| crystal | space group | theory | σ_abs/V for a small spherical nanoparticle in water at λ = 400–700 nm [μm²/μm³] | σ_abs/V for a small spherical nanoparticle in water at λ = 700–1350 nm [μm²/μm³] |
|---|---|---|---|---|
| ThCr2Ge2 | I4/mmm, #139 | r2SCAN | 10 | 3.5 |
| Ti4FeCo | P4/mmm, #123 | r2SCAN | 11 | 4.3 |
| YNiIn | Pnma, #62 | r2SCAN | 18 | 5.4 |
| SrPd2 | P6_3/mmc, #194 | r2SCAN | 17 | 4.9 |
| Ti2Co3In | P4/mmm | r2SCAN | 7.9 | 3.3 |
| Ca3Au4Sn4 | Immm, #71 | r2SCAN | 16 | 5.7 |
| MnRh2Pt | P4/mmm | r2SCAN | 11 | 2.6 |
| Rh4Sn3Te | Pm, #6 | r2SCAN | 13 | 3.9 |
| HfTi4N4 | I4/m | r2SCAN | 22 | 4.5 |
| Mn3Co5 | Cmmm | r2SCAN | 13 | 4.0 |
| LiAmSe2 | R-3m, #166 | r2SCAN | 10 | 7.3 |
| Rh2PdSn | P4/mmm, #123 | r2SCAN | 13 | 3.9 |
| YZn4 | I4/mmm | r2SCAN | 11 | 4.1 |
| ScAu4ZnAl2 | R-3m, #166 | r2SCAN | 18 | 3.4 |
| La3Ni4Ga4 | I-43m, #217 | r2SCAN | 16 | 4.2 |
| Ag2Zn2Al3 | C2/m, #12 | r2SCAN | 7.1 | 2.5 |